| formula | symmetry | functional | result |
|---|---|---|---|
| Sc$_6$AlInN$_8$ | Pmm2, No. 25 | PBEsol | atomic volume 11.0 Å^3/atom |
| TaNi$_3$ | Pmmn, No. 59 | r2SCAN | DOS near E$_F$ (about ±0.2 eV) 0.595 states/eV per atom |